DFT results

- bare TiN(111), ending in Ti, surface Ti atom (bonded to 3 N; level with the surface's top heavy atom; one of 12 alike): r2SCAN on r2SCAN+rVV10 geometries Bader charge on Ti in the ground state 1.00 e, Bader charge of Ti with the core hole (hole charge included) 0.59 e
- bare (001) surface of C54-TiSi₂, surface Ti atom (bonded to 7 Si, and to O of the adsorbate; 0.1 Å above the adsorbate-free surface's top heavy atom; one of 2 alike) beside intact adsorbed RuO4, coverage 0.64 per nm²: r2SCAN on r2SCAN+rVV10 geometries (remark: the thin slab distorts; the surface is metastable, as it has a lower form; partly dissociated, with a bond stretched by over 18%; at best metastable, as a reacted form is lower; a bond of the surface opens) Bader charge on Ti in the ground state 1.49 e, Bader charge of Ti with the core hole (hole charge included) 1.09 e